Computed values

Zn3Ta3N in Fd-3m, No. 227 / DFT (r2SCAN) / shear modulus 120 GPa / Young's modulus 301 GPa / Poisson ratio 0.25 / density 12.9 g/cm³ / hydrostatic bulk modulus 203 GPa / universal anisotropy index 0.03
Au4Cu5Rh in P4/mmm, No. 123 / DFT (r2SCAN) / shear modulus 38.2 GPa / Young's modulus 106 GPa / Poisson ratio 0.39 / density 14.2 g/cm³ / hydrostatic bulk modulus 166 GPa / universal anisotropy index 3.3
AlNbTa6 in Pm-3, No. 200 / DFT (r2SCAN) / shear modulus 73.0 GPa / Young's modulus 194 GPa / Poisson ratio 0.33 / density 14 g/cm³ / hydrostatic bulk modulus 192 GPa / universal anisotropy index 0.03
YAuGa in P63/mmc / DFT (r2SCAN) / shear modulus 53.0 GPa / Young's modulus 134 GPa / Poisson ratio 0.27 / density 9.46 g/cm³ / hydrostatic bulk modulus 89.8 GPa / universal anisotropy index 0.40
VPb2O2F5 in P-1, No. 2 / DFT (r2SCAN) / shear modulus 18.1 GPa / Young's modulus 49.1 GPa / Poisson ratio 0.35 / density 6.81 g/cm³ / hydrostatic bulk modulus 54.2 GPa / universal anisotropy index 3.4
C18H26CuN4O8S2 in P-1, No. 2 / r2SCAN+rVV10 / shear modulus 7.9 GPa / Young's modulus 20.9 GPa / Poisson ratio 0.33 / density 1.76 g/cm³ / hydrostatic bulk modulus 18.8 GPa / universal anisotropy index 2.5
Ga4CuCoSc2 in Amm2, No. 38 / DFT (r2SCAN) / shear modulus 67.0 GPa / Young's modulus 168 GPa / Poisson ratio 0.26 / density 6.58 g/cm³ / hydrostatic bulk modulus 114 GPa / universal anisotropy index 0.60
AuRhCa in Imma, No. 74 / DFT (r2SCAN) / shear modulus 46.0 GPa / Young's modulus 122 GPa / Poisson ratio 0.32 / density 9.81 g/cm³ / hydrostatic bulk modulus 115 GPa / universal anisotropy index 0.61
Al3PtSc3Ge2 in P-62m, No. 189 / DFT (r2SCAN) / shear modulus 73.4 GPa / Young's modulus 181 GPa / Poisson ratio 0.23 / density 5.87 g/cm³ / hydrostatic bulk modulus 113 GPa / universal anisotropy index 0.26
IrMnBiO6 in P42nm, No. 102 / r2SCAN+U / shear modulus 55.3 GPa / Young's modulus 148 GPa / Poisson ratio 0.34 / density 8.60 g/cm³ / hydrostatic bulk modulus 152 GPa / universal anisotropy index 2.3
Te2SO7 in Pmn21, No. 31 / r2SCAN+rVV10 / shear modulus 22.2 GPa / Young's modulus 55.9 GPa / Poisson ratio 0.26 / density 4.65 g/cm³ / hydrostatic bulk modulus 36.4 GPa / universal anisotropy index 0.66; vs measured: density 4.61 g/cm³ (calculated from X-ray cell)
CdMgSe2 in I-42d, No. 122 / r2SCAN+rVV10 / shear modulus 15.7 GPa / Young's modulus 42.8 GPa / Poisson ratio 0.36 / density 4.50 g/cm³ / hydrostatic bulk modulus 52.1 GPa / universal anisotropy index 1.3
ZnC2H6 in P21/c, No. 14 / r2SCAN+rVV10 / shear modulus 5.2 GPa / Young's modulus 13.5 GPa / Poisson ratio 0.29 / density 1.92 g/cm³ / hydrostatic bulk modulus 10.7 GPa / universal anisotropy index 2.3
Ag2GaAl4 in R-3m / DFT (r2SCAN) / shear modulus 30.8 GPa / Young's modulus 83.3 GPa / Poisson ratio 0.35 / density 5.67 g/cm³ / hydrostatic bulk modulus 91.0 GPa / universal anisotropy index 1.4
Rh2MnS4 in Fd-3m, No. 227 / DFT (r2SCAN) / shear modulus 41.7 GPa / Young's modulus 110 GPa / Poisson ratio 0.32 / density 5.15 g/cm³ / hydrostatic bulk modulus 104 GPa / universal anisotropy index 0.06
PuCuCsS3 in Cmcm, No. 63 / r2SCAN+rVV10 / shear modulus 23.1 GPa / Young's modulus 57.5 GPa / Poisson ratio 0.24 / density 5.75 g/cm³ / hydrostatic bulk modulus 35.4 GPa / universal anisotropy index 0.93